compound, symmetry, system, method, remark, axial ⁹¹Zr hyperfine coupling b (A∥ = a + 2b) [MHz]
monoclinic zirconia, #14, "O-site C adjacent to O-site C, charge -1, spin 1/2, on the O site with 4 Zr at a mean 2.21 Å and the O site with 3 Zr at a mean 2.09 Å, about C1 symmetry, nucleus: Zr with 5 O at 2.04 to 2.51 Å and 2 C at 2.14 to 2.18 Å, 2.18 Å from the atom with the most spin", DD-PBE0 on HSE06 geometries, "hardly checked against measurements for such a metal; this charge is never the stable one; the orbital term is left out, and may be large; the isotropic part lacks core polarization", 0.72
HZO (HfZrO₄), #7, "Hf-site Ag, polar orthorhombic phase, Hf and Zr in alternate (001) planes, charge +1, spin 1, about C1 symmetry, nucleus: Zr with 7 O at 2.02 to 2.26 Å, 4.37 Å from the atom with the most spin", r²SCAN on HSE06 geometries, "hardly checked against measurements for such a metal; a lower, rearranged state exists; the isotropic part lacks core polarization; in a test radical the isotropic part was over 25% off the all-electron value", -0.40